Q: What does DFT-PBE give for the (11-20) BePdF<sub>6</sub> surface (#148) (7.2 Å thick)?
A: The ionization potential (IP) is 9.28 eV.